First-principles data

gamma-Si3N4 (space group No. 227), neutral vacant nitrogen site, cell size N_atoms = 28 | PBE | average outward breathing displacement of the defect's nearest neighbours: 0.004 Å | maximum host-atom displacement: 0.055 Å
Cu6As2P3Br3 (space group No. 146), neutral vacant arsenic site (site 1 of 2), cell size N_atoms = 28 | PBE | average outward breathing displacement of the defect's nearest neighbours: -0.267 Å | maximum host-atom displacement: 1.741 Å
ordered In0.5Ga0.5P0.5As0.5 (space group No. 24), neutral gallium-on-phosphorus antisite, cell size N_atoms = 32 | PBE | average outward breathing displacement of the defect's nearest neighbours: 0.077 Å | maximum host-atom displacement: 0.118 Å
WMo3Te8 (space group P-6m2), neutral W-on-Mo antisite (site 1 of 2), 36-atom cell | rev-vdW-DF2 | average outward breathing displacement of the defect's nearest neighbours: 0.004 Å | maximum host-atom displacement: 0.004 Å
PbSiC2 (space group No. 156), neutral vacant lead site (site 2 of 3), cell size N_atoms = 36 | PBEsol | average outward breathing displacement of the defect's nearest neighbours: -0.076 Å | maximum host-atom displacement: 0.156 Å
HfSnGe2O8 (space group No. 35), neutral vacant oxygen site (site 2 of 4), cell size N_atoms = 24 | r²SCAN | average outward breathing displacement of the defect's nearest neighbours: -0.038 Å | maximum host-atom displacement: 0.538 Å
AuCuAl4 (space group No. 97), neutral aluminum-on-gold antisite, cell size N_atoms = 24 | PBEsol | average outward breathing displacement of the defect's nearest neighbours: -0.004 Å | maximum host-atom displacement: 0.102 Å
cubic perovskite SrTiO3, neutral vacant strontium site, cell size N_atoms = 40 | PBE | average outward breathing displacement of the defect's nearest neighbours: 0.077 Å | maximum host-atom displacement: 0.077 Å
Ti4Nb3Al9 (space group No. 123), neutral niobium-on-aluminum antisite (next to 8 Al and 4 Ti), cell size N_atoms = 32 | r²SCAN | average outward breathing displacement of the defect's nearest neighbours: 0.032 Å | maximum host-atom displacement: 0.109 Å
ordered NbW0.5Mo0.5Se4 (space group No. 25), neutral vacant niobium site (site 2 of 2), cell size N_atoms = 24 | r2SCAN+D3(BJ) | average outward breathing displacement of the defect's nearest neighbours: 0.022 Å
In3AsSb2 (space group No. 156), neutral vacant indium site (next to 1 As and 3 Sb), cell size N_atoms = 24 | PBEsol | average outward breathing displacement of the defect's nearest neighbours: -0.463 Å | maximum host-atom displacement: 0.477 Å
LiBiF6 (space group No. 148), neutral vacant lithium site, cell size N_atoms = 32 | PBE | average outward breathing displacement of the defect's nearest neighbours: 0.062 Å | maximum host-atom displacement: 0.087 Å